First-principles data

Q: What does PBEsol on HSE06 geometries give for a defect pair of a nitrogen vacancy and an iron dopant on a gallium site in wurtzite gallium(III) nitride (space group P6_3mc, No. 186) (charge +1, spin 5/2, about Cs symmetry, nucleus: Ga with 3 N at 1.92 Å, 3.23 Å from the atom with the most spin)?
A: The ⁶⁹Ga quadrupolar coupling constant CQ is 56.7 MHz and the site spin magnetisation (Voronoi-cell integration) is 0.042 electrons.